Computed values

Crystal & Symmetry & Case & Theory & Result \\
\hline
P1 Ru1 Zr1 & Pnma, #62 & substitutional oxygen impurity at the phosphorus site, 25% O & PBEsol & cell parameter a 6.498 Å; unit-cell edge length b 3.778 Å; c 7.211 Å; ⟨d⟩ from the doped site to its 9 NNs 2.627 Å; atomic volume change ΔΩ/Ω$_{0}$ -1.453 % \\
ordered Zr$_{0.75}$Hf$_{0.25}$Se$_{2}$ & - & substitutional bromine impurity at the selenium site (site 2 of 6) in a sheet, 1 in 24 & LDA & theoretical largest energy gap near the Fermi level 0.936 eV; theoretical energy gap between occupied and unoccupied states 0.000 eV \\